| Compound | Symmetry | Case | Functional | Remark | Result | lab value |
|---|---|---|---|---|---|---|
| cadmium dolomite (Mg0.5Cd0.5CO3) | - | - | B3PW91 | - | calculated smallest direct gap 6.698 eV | - |
| PdLa4O7 | C2/m, #12 | -4.5% uniaxial strain along [100] | PBEsol | - | calculated smallest direct gap 0.634 eV | - |
| Ga5NPAs3 | Cm, #8 | at 8 GPa | PBEsol | doubtful: the gap is so narrow that the bands may be crossed or inverted | calculated smallest direct gap 0.103 eV | - |
| Al4SiO8 | C2/m | - | LAK | - | calculated smallest direct gap 5.791 eV | Al4SiO8 (mullite, Pbam): band gap = 7.7 eV (single crystal, electron energy loss) |
| MgY2SiO6 | R-3 | - | MN12-SX | - | calculated smallest direct gap 7.258 eV | - |
| ordered CdS0.8Se0.2 | R3m, #160 | - | LDA | - | calculated smallest direct gap 0.437 eV | - |
| C11H7AuIN | P-1, #2 | - | PBEsol+D3(BJ) | - | calculated smallest direct gap 2.550 eV | - |
| CdSn2O3 | Pmn21, #31 | - | SCAN | - | calculated smallest direct gap 1.192 eV | - |
| AlCuSSe | I212121, #24 | +2% biaxial strain in the (010) plane | HSE06 | - | calculated smallest direct gap 2.609 eV | - |
| C3H3BrN2O3 | P21/m | - | HSE06+D3 | - | calculated smallest direct gap 4.314 eV | - |
| LaYO3 | Imma | -2% biaxial strain in the (100) plane | HSE06 | - | calculated smallest direct gap 5.461 eV; hole mass (harmonic mean over directions) 1.179 m_e; energy relative to the unstrained cell 11.56 meV/atom; mean in-plane stress, positive in tension -5.971 GPa | - |
| PbSnBe2As4 | I-4, #82 | at 4 GPa | HSE12s | - | calculated smallest direct gap 0.842 eV | - |
| Sn2PbCaO6 | Pmm2, #25 | - | r2SCAN+rVV10 | - | calculated smallest direct gap 3.069 eV | - |
| beta-Ge3N4 | P63/m, #176 | +2.4% shear strain between [1-100] and [11-20] | PBEsol+D3(BJ) | - | calculated smallest direct gap 2.317 eV | - |
| SnCdPb2S4 | P4mm, #99 | +1.5% biaxial strain in the (001) plane | HSE06 | - | calculated smallest direct gap 0.456 eV | - |
| TlBr2I | P63/mmc, #194 | - | HSE06 | - | calculated smallest direct gap 2.870 eV; elastic constant C11 9.39 GPa; elastic constant C12 7.22 GPa; elastic constant C13 9.67 GPa; elastic constant C33 20.17 GPa; elastic constant C44 0.22 GPa | - |